Computed values

According to r2SCAN, under hydrostatic pressure, Co2B (dicobalt boride) (I4/mcm, no. 140) has a bulk modulus under hydrostatic pressure of 279 GPa. At the r2SCAN, under hydrostatic pressure level, Al1 Fe1 H6 Li1 (P63, no. 173) shows a bulk modulus under hydrostatic pressure of 40 GPa.